Simulation summary

Cr3Fe4Ta8V in P4/mmm, tetragonal
functional: DFT-r2SCAN
remark: doubtful: the cells may be in different spin or electronic states, so their differences needn't come from the stated change
energy of mixing from Ta2CrFe and Ta2VFe in the Pm-3m structure: -1.783 meV/atom